the reaction BHCl2* → BCl2* + H* on Cu(111) by harmonic transition-state theory on r2SCAN+rVV10//rev-vdW-DF2 (remark: the same calculation in rev-vdW-DF2 missed its lab check on barriers) → decadic logarithm of the forward rate coefficient in s⁻¹ at 200 °C 8.0, decadic logarithm of the forward rate coefficient in s⁻¹ at 300 °C 9.0, decadic logarithm of the forward rate coefficient in s⁻¹ at 400 °C 9.8, lg(k_rev/s⁻¹) at 300 °C, site-normalised, unit coverages 10.6, base-10 logarithm of the reactive sticking coefficient at 300 °C 0.0